* VPt3 (space group P63/mmc), Au substituting for Pt, 1 in 18: HISS (remark: doubtful: the cells may be in different spin or electronic states, so their differences needn't come from the stated change) DOS within ~0.4 eV of EF 0.459 states/eV per atom, DOS spin polarization near EF 26.00 %, net spin magnetisation per cell 9.437 μ_B, largest atomic spin magnetic moment 1.958 μ_B
* SiO2 (silicon dioxide) (space group Ibam), point defect Se_Si (site 1 of 2), site fraction 1/12: DD-r2SCANH calculated largest energy gap near the Fermi level 7.543 eV, calculated energy gap between occupied and unoccupied states 7.543 eV; vs experiment: undoped SiO2 (phase not stated): band gap = 8.8 eV (approximate value)
* YMn8Fe4 (space group I4/mmm): HSE06 DOS within ~0.4 eV of EF 0.467 states/eV per atom, DOS spin polarization near EF -43.81 %, largest atomic spin magnetic moment 4.056 μ_B
* Cr2Rh5, (001) film, about 10 Å thick ({11-23} on the underlying hexagonal axes), with Ir for the outermost Rh: PBEsol DOS within ~0.2 eV of EF 1.230 states/eV per atom, DOS spin polarization near EF 10.08 %, largest atomic spin magnetic moment 2.080 μ_B